{"formula": "strontium tellurate", "sg": "I4_1/a", "case": "neutral hydrogen interstitial, 24-atom cell, from the pure elements", "xc": "PET-OMat-S (machine-learned potential)", "formation enthalpy [eV]": -0.05}
{"formula": "Ga7As5Sb2", "sg": "Cm", "case": "silicon on the antimony site (site 1 of 2), 1 in 6", "xc": "PET-OMat-S+D3(BJ) (machine-learned potential)", "energy of substitution [eV]": 0.33}